Simulation summary

tetragonal Mg2SO in I-42d was studied in DFT-r2SCAN (remark: doubtful: it includes the strain energy of another functional's geometry), where its mixing energy relative to MgO and MgS in the P42/mnm structure equals 148.2 meV per atom.